First-principles data

With DFT-LDA, we obtain for 2D TaOF$_{2}$ (monolayer, NbOI$_{2}$ prototype) (relaxed from a polar start) (remark: not checked against measurements; it has no polar well) a lattice constant along the M–O chain axis of 3.816 Å and a cell length along the halogen-bridged axis of 5.810 Å.